Calculated properties

With r2SCAN+rVV10, we obtain for BiTe2 (space group C2/m) an average volume of bismuth atoms by Bader partitioning of 28.8 Å³ and an average volume of tellurium atoms by Bader partitioning of 38.3 Å³.
With r2SCAN+rVV10, we obtain for La2 S1 Sb1 (space group R-3m) an average volume of lanthanum atoms by Bader partitioning of 23.7 Å³, an average volume of antimony atoms by Bader partitioning of 41.8 Å³ and an average volume of sulfur atoms by Bader partitioning of 30.2 Å³.
With r²SCAN, we obtain for D019 Fe3Ga (space group P63/mmc) an average volume of iron atoms by Bader partitioning of 11.8 Å³ and an average volume of gallium atoms by Bader partitioning of 13.5 Å³.
With r²SCAN, we obtain for H1 I1 O1 Sr1 (space group C2/m) an average volume of strontium atoms by Bader partitioning of 19.4 Å³, an average volume of oxygen atoms by Bader partitioning of 18.9 Å³, an average volume of hydrogen atoms by Bader partitioning of 3.5 Å³ and an average volume of iodine atoms by Bader partitioning of 53.5 Å³.
With r²SCAN, we obtain for Ga1 O1 Sc4 Zn1 (space group Cmcm) an average volume of scandium atoms by Bader partitioning of 12.5 Å³, an average volume of zinc atoms by Bader partitioning of 32.3 Å³, an average volume of gallium atoms by Bader partitioning of 34.0 Å³ and an average volume of oxygen atoms by Bader partitioning of 11.8 Å³.
Calculations on Ag3 Cu2 Pd3 (space group Immm) with r²SCAN yield an average volume of palladium atoms by Bader partitioning of 16.4 Å³, an average volume of copper atoms by Bader partitioning of 11.5 Å³ and an average volume of silver atoms by Bader partitioning of 15.6 Å³.
With r²SCAN, we obtain for Cs2 F6 K1 Tl1 (space group Fm-3m) an average volume of cesium atoms by Bader partitioning of 36.5 Å³, an average volume of potassium atoms by Bader partitioning of 17.8 Å³, an average volume of thallium atoms by Bader partitioning of 14.6 Å³ and an average volume of fluorine atoms by Bader partitioning of 17.0 Å³.
Calculations on Cm2O2(CN2) (space group P-3m1) with r²SCAN yield a mean Bader volume per curium atom of 17.9 Å³, an average volume of carbon atoms by Bader partitioning of 8.0 Å³, an average volume of oxygen atoms by Bader partitioning of 13.5 Å³ and an average volume of nitrogen atoms by Bader partitioning of 18.0 Å³.
With r²SCAN, we obtain for Ag3 Cu1 Zn4 (space group P4/mmm) an average volume of copper atoms by Bader partitioning of 13.0 Å³, an average volume of silver atoms by Bader partitioning of 17.6 Å³ and an average volume of zinc atoms by Bader partitioning of 13.0 Å³.
Calculations on Br6 Cs1 Li2 Tl1 (space group P1) with r2SCAN+rVV10 yield an average volume of cesium atoms by Bader partitioning of 39.1 Å³, an average volume of lithium atoms by Bader partitioning of 4.0 Å³, an average volume of thallium atoms by Bader partitioning of 19.6 Å³ and an average volume of bromine atoms by Bader partitioning of 39.0 Å³.
Calculations on Al1 C3 Zr4 (space group P63/mmc) with r²SCAN yield an average volume of zirconium atoms by Bader partitioning of 13.0 Å³, an average volume of aluminum atoms by Bader partitioning of 26.3 Å³ and an average volume of carbon atoms by Bader partitioning of 14.7 Å³.
Calculations on Ag1 Fr1 O1 (space group I4/mmm) with r2SCAN+rVV10 yield an average volume of francium atoms by Bader partitioning of 39.5 Å³, an average volume of silver atoms by Bader partitioning of 26.8 Å³ and an average volume of oxygen atoms by Bader partitioning of 14.8 Å³.
Calculations on Ir2 Sb2 Sr1 (space group P21/m) with r²SCAN yield an average volume of strontium atoms by Bader partitioning of 18.3 Å³, an average volume of iridium atoms by Bader partitioning of 24.8 Å³ and an average volume of antimony atoms by Bader partitioning of 21.8 Å³.
Calculations on Ag2 Au1 K2 (space group Immm) with r²SCAN yield an average volume of potassium atoms by Bader partitioning of 22.6 Å³, an average volume of silver atoms by Bader partitioning of 29.5 Å³ and an average volume of gold atoms by Bader partitioning of 36.3 Å³.
With r2SCAN+U, we obtain for Ag1 Cr1 O8 P2 (space group P-1) an average volume of silver atoms by Bader partitioning of 20.1 Å³, an average volume of chromium atoms by Bader partitioning of 6.8 Å³, an average volume of phosphorus atoms by Bader partitioning of 2.8 Å³ and an average volume of oxygen atoms by Bader partitioning of 14.2 Å³.
Calculations on B2 Ce1 O6 Sc1 (space group R-3) with r2SCAN+U yield an average volume of cerium atoms by Bader partitioning of 17.9 Å³, an average volume of scandium atoms by Bader partitioning of 8.3 Å³, an average volume of boron atoms by Bader partitioning of 1.6 Å³ and an average volume of oxygen atoms by Bader partitioning of 14.5 Å³.